crystal & space group & system & theory & density of states N(E) averaged over approximately EF ± 0.4 eV [states/eV per atom] & spin polarization ratio near the Fermi energy [%] & total magnetic moment per cell [Bohr magnetons] & maximum atom-resolved spin moment [Bohr magnetons] \\
\hline
Cr1 N2 Ti1 & P4/mmm, tetragonal & Co_Cr defect, 1/8 substitution & DFT (r2SCAN) & 0.264 & -18.98 & 20.99 & 2.794 \\